Simulation summary

DFT-r2SCAN run on YbGa2 (P6_3/mmc, No. 194) finished: energy of formation = -0.67 eV/atom
DFT-PBEsol run on PdZn2Al (F-43m, No. 216) finished: energy of formation = -0.35 eV/atom
DFT-r2SCAN run on matlockite lead chloride fluoride finished: energy of formation = -2.04 eV/atom; vs experiment: formation enthalpy -534.7 kJ/mol, or -1.847 eV/atom (298 K)
DFT-r2SCAN run on BaPb2(AsO4)2 (R-3m, No. 166) finished: energy of formation = -1.78 eV/atom
DFT-PBEsol run on Zr(SO4)(SeO3) (P3, No. 143) finished: energy of formation = -1.88 eV/atom
r2SCAN+rVV10 run on Na2PtTe2 (Immm, No. 71) finished: energy of formation = -0.76 eV/atom
DFT-PBE run on Mg6NiSi2 (P-62m, No. 189) finished: energy of formation = -0.09 eV/atom
DFT-HSE06 run on rutile-type silicon(IV) oxide finished: energy of formation = -2.75 eV/atom; vs experiment: formation enthalpy -874.4 kJ/mol, or -3.0207 eV/atom (stishovite, 298 K)
DFT-HSE06 run on SrGa2O4 (strontium gallate) (P6_322, No. 182) finished: energy of formation = -2.23 eV/atom
DFT-r2SCAN run on Mg2BeSi3N6 (P2_1, No. 4) finished: energy of formation = -1.34 eV/atom
DFT-r2SCAN run on LuSiB3O8 (P2_1/c, No. 14) finished: energy of formation = -2.96 eV/atom
DFT-r2SCAN run on Mg3V2O8 (magnesium orthovanadate) (Cmce, No. 64) finished: energy of formation = -2.84 eV/atom
r2SCAN+rVV10 run on CdGaCl5 (I-4, No. 82) finished: energy of formation = -1.38 eV/atom
r2SCAN+rVV10 run on BiHg4Se2Cl5 (P2_1/c, No. 14) finished: energy of formation = -0.77 eV/atom
r2SCAN+D4 run on Hg3ScOF7 (P3m1, No. 156) finished: energy of formation = -2.21 eV/atom
DFT-PBEsol run on LaMg4Pd2Pt2 (I4/mmm, No. 139) finished: energy of formation = -0.76 eV/atom
DFT-PBE run on K4HCl2 (R-3m) finished: energy of formation = -1.16 eV/atom
r2SCAN+rVV10 run on Ba2ZnSe3 (Pnma, No. 62) finished: energy of formation = -1.89 eV/atom
DFT-r2SCAN run on TiOF2 (titanyl fluoride) (C2/m, No. 12) finished: energy of formation = -3.49 eV/atom
DFT-r2SCAN run on Ca5Ga2N4 (Cmce, No. 64) finished: energy of formation = -0.93 eV/atom
DFT-HSE06 run on LiRaF3 (Pm-3m, No. 221) finished: energy of formation = -3.56 eV/atom
r2SCAN+rVV10 run on CuAuI2 (I-42d, No. 122) finished: energy of formation = 0.00 eV/atom
r2SCAN+rVV10 run on Bi3Te2Cl10 (P-1, No. 2) finished: energy of formation = -1.04 eV/atom
DFT-r2SCAN run on aragonite-type lanthanum orthoborate finished: energy of formation = -3.34 eV/atom
DFT-r2SCAN run on LaMgPb (P-62m, No. 189) finished: energy of formation = -0.56 eV/atom
DFT-r2SCAN run on ScAgAu3 (Cm, No. 8) finished: energy of formation = -0.53 eV/atom
DFT-r2SCAN run on CuZn2Ga (Pnma, No. 62) finished: energy of formation = -0.01 eV/atom
DFT-r2SCAN run on Hf3Zr3RhIn2 (P-62m) finished: energy of formation = -0.42 eV/atom
DFT-r2SCAN run on elpasolite Cs2KInF6 finished: energy of formation = -3.02 eV/atom
DFT-r2SCAN run on CuZn(CN)3 (Ima2) finished: energy of formation = 0.24 eV/atom
DFT-PBE run on LaNbN2S (P4mm, No. 99) finished: energy of formation = -1.37 eV/atom
DFT-r2SCAN run on LuTi2Ga4 (I4/mmm, No. 139) finished: energy of formation = -0.58 eV/atom